{"compound": "ε-GaSe(0001) covered by α-Al(111)", "method": "r²SCAN+rVV10", "smallest cross-interface atomic separation [angstrom]": 3.25, "interface dipole barrier [eV]": -0.0218}
{"compound": "orthorhombic Cu2CdGeS4(110) covered by cubic KBr(100)", "method": "r²SCAN+rVV10", "ideal work of separation (W_sep) [J m⁻²]": 0.284, "smallest cross-interface atomic separation [angstrom]": 2.71, "interface dipole barrier [eV]": -0.845}
{"compound": "orthorhombic Pt2Ge3(100) covered by fcc Au(100)", "method": "r²SCAN+rVV10", "smallest cross-interface atomic separation [angstrom]": 2.52, "contact potential difference [eV]": 0.405}
{"compound": "Fm-3m CaO(100) on Pm-3m Ca3SnO(100)", "method": "r²SCAN+rVV10 with HSE06 band edges", "valence-band offset (CaO minus Ca3SnO) [eV]": -4.52, "conduction-band offset (CaO minus Ca3SnO) [eV]": 0.550}